First-principles data

Compound, Space group, System, Functional, Remark, E_surf [J/m2]
Mg3ZnO4, Pm-3m, (210) surface, DFT (r2SCAN), -, 1.68
cubic Dy2 O4 Sr1, Fd-3m, (100) surface, DFT (r2SCAN), -, 1.18
hexagonal B1 Ga2 O12 P3, P63/m, (10-11) surface, DFT (r2SCAN), perhaps lowered by a distortion, 0.77
monoclinic Ni7 Ta3, C2/m, "(102) surface, spin-restricted", r2SCAN+rVV10, -, 3.20
rhombohedral Cd15 Sn2 Sr2, R-3m, (01-11) surface, DFT (r2SCAN), -, 0.59
LiNb10O18, P21/c, (011) surface, DFT (r2SCAN), -, 0.96
monoclinic Be1 Cd2 Te3, Cc, (010) surface, r2SCAN+rVV10, -, 0.42
In4SbS8, Cm, (20-1) surface, r2SCAN+rVV10, -, 0.35
rhombohedral Mg3 Rh4 Sb1, R-3m, (0001) surface, DFT (r2SCAN), -, 1.80
monoclinic Cd2 Cu1 In1 S4, Cm, (11-1) surface, DFT (r2SCAN), -, 0.42
orthorhombic Ga1 Pr1 Te2, Pmc21, (011) surface, r2SCAN+rVV10, perhaps lowered by a distortion, 0.59
β-Ga2Se3, Cc, (100) surface, r2SCAN+rVV10, may be polar, 0.62
orthorhombic Nb1 O5 V1, Pnma, (011) surface, r2SCAN+rVV10, -, 0.64
cubic ordered In0.75Al0.25As, P-43m, (310) surface, r2SCAN+rVV10, perhaps lowered by a distortion, 0.95
AuCu3-type YPd3, -, (100) surface, DFT (r2SCAN), -, 1.68
paralaurionite (Pb(OH)Cl), -, (113) surface, r2SCAN+rVV10, -, 0.34